## Bi2CrPaO6 [P1]
DFT-HSE06 results
calculated band-gap energy: 2.07 eV

## Hf9Mo4Ge [P63/mmc]
DFT-r2SCAN results
average volume of hafnium atoms by Bader partitioning: 18.5 Å3
average volume of molybdenum atoms by Bader partitioning: 22.4 Å3
average volume of germanium atoms by Bader partitioning: 25.4 Å3

## Zr3Zn2 [P4/mmm]
DFT-r2SCAN results
imaginary part of the interband dielectric function at 3 eV: 17
imaginary part of the interband dielectric function at 5 eV: 7.9

## KBeH3 [P2_1/c]
DFT-r2SCAN results
first-neighbor distance r(Be–H): 1.41 Å
first-neighbor distance r(K–H): 2.76 Å

## RuS2 [Pnnm]
DFT-r2SCAN results
minimum S–S interatomic distance: 2.23 Å
first-neighbor distance r(Ru–S): 2.34 Å

## MnSn2SbSe5 [Cmc2_1]
r2SCAN+rVV10 results
occupied Sb 5s band center relative to the valence band maximum: -8.56 eV
Sb 5p electron count per atom (filled states): 2.5
Se 4p electron count per atom (filled states): 4.5
occupied Se 4p band center relative to the valence band maximum: -2.86 eV

## FeCu5Ga2 [P4/mmm]
DFT-r2SCAN results
imaginary part of the interband dielectric function at 3 eV: 10
imaginary part of the interband dielectric function at 5 eV: 7.3

## Y2PdSn [P21/m]
DFT-r2SCAN results
rigidity modulus: 36.0 GPa
elastic modulus: 93.5 GPa
lateral contraction ratio ν: 0.30
density ρ: 6.61 g/cm^3
bulk modulus: 75.5 GPa
universal anisotropic index: 1.3

## Sr4SbS2 [Cmcm]
r2SCAN+rVV10 results
first-neighbor distance r(Sr–S): 2.91 Å
first-neighbor distance r(Sr–Sb): 3.29 Å

## BaFe2Ga9 [P6/mmm]
DFT-r2SCAN results
average interband ε₂ between 800 and 2500 nm: 31

## Fe5Ni [Cmmm]
DFT-r2SCAN results
magnetic moment on the nickel atom: 1.03 μB

## Ba2Ag6In [P-3m1]
DFT-r2SCAN results
Ba 5p electron count per atom (filled states): 6.0
Ba 5p-band center vs. EF (occupied states): -13.95 eV
Ag 4d electron count per atom (filled states): 9.9
Ag 4d-band center vs. EF (occupied states): -4.82 eV
In 5s electron count per atom (filled states): 1.6
In 5s-band center vs. EF (occupied states): -5.41 eV

## Ba4Mg3Ag2 [C2/m]
DFT-r2SCAN results
rigidity modulus: 7.6 GPa
elastic modulus: 19.6 GPa
lateral contraction ratio ν: 0.30
density ρ: 4.08 g/cm^3
bulk modulus: 15.6 GPa
universal anisotropic index: 2.0

## Cu3(SeO3)2Cl2 [P-1]
DFT-HSE06 results
calculated band-gap energy: 3.13 eV

## Na2CdNiF6 [P2_1/c]
r2SCAN+U results
TCW: -3.9 K

## MgScHf2N4 [Imma]
DFT-r2SCAN results
average volume of magnesium atoms by Bader partitioning: 4.8 Å3
average volume of scandium atoms by Bader partitioning: 8.8 Å3
average volume of hafnium atoms by Bader partitioning: 10.5 Å3
average volume of nitrogen atoms by Bader partitioning: 13.9 Å3

## CmSi3N5 [P2_12_12_1]
r2SCAN shifted to the HSE06 gap results
n(0): 2.14
high-frequency dielectric constant ε∞: 4.57
index of refraction at 589 nm: 2.18
static electronic birefringence: 0.011
Δn at 589 nm: 0.011
V-number: 39

## La2MgCo [C2/m]
DFT-r2SCAN results
ρλ along the worst axis: 34.3 ×10⁻¹⁶ Ω m²

## ScZrGe2 [Amm2]
DFT-r2SCAN results
intensity reflection coefficient at 450 nm: 43 %
intensity reflection coefficient at 550 nm: 47 %
intensity reflection coefficient at 633 nm: 48 %
intensity reflection coefficient at 650 nm: 48 %

## ZrCuAu2Zn2 [P-3m1]
DFT-r2SCAN results
first-neighbor distance r(Au–Zn): 2.56 Å
first-neighbor distance r(Cu–Zn): 2.77 Å
first-neighbor distance r(Zr–Au): 2.91 Å

## Ba6SbP2I3 [C2/m]
r2SCAN+rVV10 results
average Bader charge of Ba: 1.35 e
average Bader charge of Sb: -1.83 e
average Bader charge of P: -1.91 e
average Bader charge of I: -0.83 e

## Y6Bi3Sb2Te [C2/m]
r2SCAN+rVV10 results
Te 5p-band center vs. EF (occupied states): -4.26 eV

## ScMgPdPt [P4mm]
DFT-r2SCAN results
imaginary part of the interband dielectric function at 0.5 eV: 64
imaginary part of the interband dielectric function at 0.75 eV: 32
imaginary part of the interband dielectric function at 1 eV: 20
imaginary part of the interband dielectric function at 1.25 eV: 14
imaginary part of the interband dielectric function at 1.5 eV: 12
imaginary part of the interband dielectric function at 2 eV: 11

## Na2CaP2O7 [P-1]
DFT-r2SCAN results
P 3p electron count per atom (filled states): 1.1
occupied P 3p band center relative to the valence band maximum: -4.59 eV
O 2p electron count per atom (filled states): 5.1
occupied O 2p band center relative to the valence band maximum: -2.28 eV